Calculated properties

## β-Si3N4 (P63/m), C on N's site next to C on Si's site, charge 0, spin 1/2, on the N site with 3 Si at a mean 1.73 Å, about Cs symmetry, nucleus: N with 3 Si at 1.73 to 1.74 Å, 2.93 Å from the atom with the most spin, mean of 2 alike
PBEsol on HSE06 geometries results
isotropic ¹⁴N hyperfine coupling a: 1.47 MHz
axial ¹⁴N hyperfine coupling b (A∥ = a + 2b): 0.78 MHz
quadrupole coupling eQVzz/h of ¹⁴N: -2.14 MHz
net spin on the atom (in its Voronoi cell): 0.012 electrons